Simulation summary

Within r²SCAN ΔSCF on r²SCAN+rVV10 geometries, a surface Co atom (bonded to H and 9 Co; level with the adsorbate-free surface's top heavy atom; one of 4 alike) beside the adsorbed product of the step SiH3* → SiH2* + H* (earlier: SiH4 dissociates at its bond to H) on uncovered (0001) face of cobalt (coverage 1.19 per nm²) (remark: its lab check passed, but had no case like this; its calibration, in a metal, may not carry over; the product may have lower forms; about the mean of a spin-split line) is found to have a binding energy of the Co 2p3/2 photoemission line (zero at the Fermi level, calibrated using one measured line) of 778.39 eV.